Formula  Space group  Case  Theory  Remark  Result
a free-standing (112) film of 8 cation layers cut from tetragonal (P42/nmc) Hf0.5Zr0.5O2  -  indexed on a 3.6 × 3.6 × 5.2 Å cell, Hf and Zr in alternate planes, with 1 × (O replaced by NH) on each face per 37 Å² cell  r²SCAN+rVV10  not checked against measurements; it may have no barrier to the lower form; only metastable  surface energy per unit area (mean of both faces, relative to the crystal and free NH3 and H2O at 0 K) 2.39 J m⁻²; relative energy (references: monoclinic P21/c bulk, free NH₃ and free H₂O, 0 K) 779.1 meV per cation; relative energy (vs. this slab's lowest-energy structure found) 15 meV per cation
a free-standing (111) film of 5 cation layers cut from monoclinic (P21/c) HfO2  -  with 1 HF taken up on each face per 49 Å² cell  PBEsol on r²SCAN+rVV10 geometries  not checked against measurements  surface energy per unit area (mean of both faces, relative to the crystal and free HF at 0 K) 0.68 J m⁻²; E − E_ref (ref.: bulk monoclinic P21/c with isolated HF at 0 K) 207.4 meV per cation; binding energy per adsorbed HF relative to the pristine film (negative for favorable binding) -2.176 eV
Mo5Si3  I4/mcm  (110) surface, outer planes as cut: Mo2Si2/Mo2/Si/Mo2 at depths of 0.0/1.4/2.3/2.4 Å, axes: 9.7 × 9.7 × 4.9 Å  r²SCAN+rVV10//rev-vdW-DF2  not checked against measurements  surface energy per unit area (at mid-range chemical potentials) 2.87 J m⁻²
isolated slab with 8 metal-atom layers built from bulk P21/c ZrO₂ in the (110) orientation  -  each surface carrying 1 added HF per 39 Å²  one-shot HSE06 on r²SCAN+rVV10 orbitals and geometries  not checked against measurements  surface energy per unit area (mean of both faces, relative to the crystal and free HF at 0 K) 0.42 J m⁻²; E − E_ref (ref.: bulk monoclinic P21/c with isolated HF at 0 K) 126.5 meV per cation; binding energy per adsorbed HF relative to the pristine film (negative for favorable binding) -2.289 eV